crystal	symmetry	system	functional	remark	me* [m₀]
MgCdTi₂O₆	R3	-	DFT (PBEsol)	doubtful	2.46
BiSbSeTe₂	C2/m	-	r2SCAN+D3(BJ)	-	0.10
SnO₂	P6₃mc	two-dimensional (2D) nanosheet, layer count 3	r2SCAN+D3(BJ)	-	0.29
GeSi₃O₈	C2	-	DFT (PBEsol)	-	0.60
Mg₃Cd₅Zn₂S₆Se₄	P1	-	DFT (PBE)	-	0.15
In₆TeSSe₄	Cm	two-dimensional (2D) nanosheet, thickness 1 layer	r2SCAN+D4	-	0.21
Pb₂WO₅	C2/m	-	DFT (PBE)	-	0.89
Ga₆Te₄SeS	Cm	-	DFT-LDA	-	0.27
CdZn5Te2SSe3	Cm	-	DFT (PBE)	-	0.11
2H-MoTe2	P63/mmc	sheet, 1 layer	GLLB-SC	-	0.56
orthorhombic SiP	-	two-dimensional (2D) nanosheet, thickness 1 layer	r2SCAN+D3(BJ)	doubtful	0.25
Al5In3Ga4As12	P1	-	DFT (r2SCAN)	-	0.08
Al₄SbAs₃	P-43m	-	DFT (PBE)	-	0.13
Cs₂Pt₃S₄	Fmmm	-	DFT (PBE)	doubtful	1.16
KAlGeO₄	P6₃	-	revPBE+D3(BJ)	-	0.48
Sb₄Se₅S	Pmn2₁	-	PBE+D3(BJ)	-	0.38
ZnCd₂Sn₃O₆	Cm	-	DFT-LDA	-	0.19
Mg2CdZn3O6	C2	-	DFT (PBE)	-	0.21
Zr2SnPtS8	C2/m	-	GLLB-SC	doubtful	0.51
Mg3Zn4CdS8	Pm	-	DFT-LDA	-	0.19
In₂AlGaO₆	R3	-	DFT (PBE)	-	0.24
Sr3HfTi2O9	P-3m1	-	WC	-	0.58
Mn₃ZnF₈	P2/m	-	DFT (PBE)	-	0.49
Ga₂AlP₂As	P3m1	-	rSCAN	-	0.38